Simulation summary

We ran TASK on r2SCAN geometries on GaSb (F-43m) with S replacing 1.56% of the Sb atoms (2.7×10²⁰ cm⁻³) (neutral dopants in a periodic supercell, lattice constants fixed at the undoped r2SCAN+rVV10 values, without SOC) (remark: not checked against measurements; the conduction band edge is ill-defined) and found that its dopant-induced shift of the lowest CBM sublevel is -0.318 eV, its spectral weight of the lowest level formed by splitting of the conduction band edge E_c is 47 %, its doping-induced energy shift of the second level from the bottom of the split CB edge manifold is 0.095 eV and its fraction of conduction-band-edge spectral weight in the second lowest of the split levels is 46 %.
We ran r2SCAN+rVV10 on the ligand transfer F* + CH3COCl → Cl* + CH3COF, which hands Cl to a top Al atom (originally bonded to 3 O and 3 F) on fluorinated alpha-Al2O3(0001), 15.3 F/nm² (surface unit cell of 1.37 nm²) (remark: a surface atom is also pulled from its site; the product has a lower form) and found that its d_Cl-Al (new bond, product) is 2.05 Å.
We ran r2SCAN on In migration by the vacancy mechanism in Ti2AlC (space group P63/mmc) (on Al's site, paired with a vacancy of Al) and found that its magnetic moment of In at the transition state is 0 μB, its transition-state relaxation volume is 6.5 Å^3, its minimum In-Ti distance at the transition state is 2.89 Å and its minimum In-Al distance at the transition state is 3.06 Å.
We ran r2SCAN on HSE06 geometries on La on Hf's site next to a vacancy of O in HfZrO4 (space group Pc) (polar orthorhombic phase, Hf and Zr in alternate (001) planes, charge 0, spin 1/2, on the O site with 2 Hf and 1 Zr at a mean 2.11 Å, about C1 symmetry, nucleus: O with 2 Hf at 2.03 to 2.24 Å and 1 Zr at 2.15 Å, 4.02 Å from the atom with the most spin) (remark: in a test radical the isotropic part was over 25% off the all-electron value) and found that its isotropic hyperfine interaction with the oxygen-17 nucleus is -8.65 MHz and its anisotropic ¹⁷O hyperfine coupling constant b (A∥ = a + 2b) is -2.26 MHz.
When an O atom (bonded to 3 Ga; 2.61 Å from the defect) at interstitial H (charge -1; as H on metal; nearest metals Ga at 1.6 Å, In at 2.0 Å, In at 3.3 Å, Ga at 3.4 Å and Ga at 3.5 Å) in In-Ga-O in the amorphous phase (In:Ga at. ratio 1:5) is calculated with HSE06 on r2SCAN geometries (remark: such values missed their lab check; a learned potential made the glass; usually not the lowest form at this charge), the C_Q (e²qQ/h) of ¹⁷O is 5.43 MHz.
When a C atom (in C12H31GaN3; bonded to 2 H, N and C; C-N 1.47 Å, C-C 1.52 Å; one of 4 alike) of reacted Ga(NEt2)3 (turned into C12H31GaN3 (with H from the slab, on O)) on α-cristobalite SiO2(101) surface with 4.9 single silanol groups per nm² (at a coverage of 0.61/nm²) is calculated with r2SCAN on r2SCAN+rVV10 geometries (remark: other products may be lower), the ground-state Bader charge of C is 0.35 e, the Bader atomic charge q(C) in the core-hole final state, hole charge counted is -0.77 e, the adsorbate Bader electron gain in the core-hole state (overstates charge transfer) is 0.09 and the initial-state ΔBE(C 1s) range across like atoms (max − min) is 0.39 eV.
We ran r2SCAN on a Se–H defect pair (Se_S–H_i) in molybdenite (MoS2) (space group P6_3/mmc) (2H polytype, at the measured lattice, charge -1, Cs symmetry, local vibrational mode: the 3rd highest of 3, a bend or wag of H across its bond to S) and found that its fraction of the mode's kinetic energy localized on the defect's H atom is 0.97, its fraction of the mode's kinetic energy on one S atom 1.44 Å from the defect H atom is 0.02 and its tilt of the defect H atom's oscillation direction away from the c-axis is 87 deg.
When gaseous (CF3)2CO (name: hexafluoroacetone) is calculated with G0W0@ωB97X-D3(BJ)//ωB97X-D3(BJ), the binding energy of occupied level 7 counted down from the HOMO, degenerate levels counted once is 17.1 eV, the binding energy of occupied level 8 counted down from the HOMO, degenerate levels counted once is 17.9 eV and the binding energy of occupied level 9 counted down from the HOMO, degenerate levels counted once is 18.5 eV.
When the etch step (*Ge)(*GeH)2GeH + F(g) → (*Ge)(*GeH)2Ge• + HF(g) (F• taking H) on Ge(110), with one H on each top Ge atom (1.36 nm² cell) is calculated with r2SCAN+rVV10 (remark: this method missed its lab check on barriers; a lower path may exist; no saddle was found; semilocal DFT tends to lower or remove radicals' barriers), the reaction barrier with respect to the path's starting point is 0.00 eV and the E_a,overall (largest rise from any state to a later one, incl. desorption) is 0.21 eV.
When an Al atom (in CH3AlCl; bonded to C and Cl, and to 2 O of the surface) of reacted AlMe2Cl (split into CH3AlCl (on Cu and O) and CH3O (with O from the slab, with no bond to the surface)) on bare Cu2O(111) (coverage 0.81 per nm²) is calculated with r2SCAN ΔSCF on r2SCAN+rVV10 geometries (remark: its lab check passed, but had no case like this; another termination may be more stable; the surface is metastable, as it has a lower form; its calibration, in a metal, may not carry over; other products may be lower), the Al 2p3/2 core-level binding energy (CLBE, from the surface's pre-adsorption vacuum level, aligned to one measured peak) is 79.39 eV.
We ran r2SCAN on a Cl–Mg defect pair (Cl_O–Mg_Zr) in monoclinic O2Zr (charge state -1, at the O site coordinated by 3 Zr at 2.05–2.16 Å) and found that its average net Bader charge of 2 oxygen atoms at a distance of 2.2 Å from the defect centre is -1.32 e, its Bader charge on a single O atom at 2.4 Å from the defect centre is -1.39 e, its Bader charge on a single O atom at 2.6 Å from the defect centre is -1.31 e, its Bader charge on a single O atom at 2.7 Å from the defect centre is -1.39 e, its Bader charge on a single O atom at 3.1 Å from the defect centre is -1.38 e and its average net Bader charge of 2 zirconium atoms at a distance of 3.2 Å from the defect centre is 2.63 e.
When ZnTe (F-43m) with Li replacing 3.12% of the Zn atoms (5.6×10²⁰ cm⁻³) (neutral impurity under periodic boundary conditions, site-symmetry group -43m, cell constrained to the undoped r2SCAN+rVV10 lattice) is calculated with r2SCAN (remark: not checked against measurements), the ⟨d_NN⟩ around Li is 2.651 Å, the magnitude of the Li off-centring from the lattice site is 0.00 Å and the avg. NN bond length of the replaced host atom (undoped) is 2.633 Å.